DFT results

## C2H5NO2 in No. 1, at p = 4 GPa
revM06 results
remark: doubtful: it includes the strain energy of another functional's geometry
enthalpy difference with respect to the P31 structure: 3.31 meV atom⁻¹